Formula	Symmetry	System	Theory	Result	experiment
Ba2HgO4Sr	P2/m	-	M06	computed lowest direct bandgap 3.530 eV	-
CuZnHgBSe4	I-4	-0.5% uniaxial strain along [100]	HSE06	computed lowest direct bandgap 1.332 eV; m_h* (harmonic average over directions) 0.280 m0	-
C7H6N2	P21	under 1.5 GPa pressure	HSE06+D3	computed lowest direct bandgap 4.450 eV	-
ordered Mg0.25Hg0.5Zn0.25Te	Pmm2	-	B3LYP	computed lowest direct bandgap 1.395 eV	-
Al5In2P5Sb2	R3m	+1.5% uniaxial strain parallel to [11-20]	HSE06	computed lowest direct bandgap 1.077 eV; strain energy E_s 1.723 meV/atom; uniaxial tensile stress (negative in compression) 1.534 GPa	-
ordered inverse spinel dizinc titanate	-	-	HSE06	computed lowest direct bandgap 4.215 eV	Zn2TiO4 (cubic inverse spinel, Fd-3m): optical gap = 3.44 eV (direct Tauc plot, phase assigned within multiphase powder, diffuse reflectance Tauc plot)
ordered AlP0.625As0.375	Amm2	-	HSE06	computed lowest direct bandgap 2.123 eV; m_h* (harmonic average over directions) 0.317 m0; modulus of rigidity (Hill average) 48.44 GPa; Hill-averaged Young's modulus 122.1 GPa; isotropic Poisson ratio (VRH) 0.260; H_V (empirical estimate) 7.314 GPa	-
Cd3S2Se	R3m	-	r2SCAN0	computed lowest direct bandgap 2.679 eV	-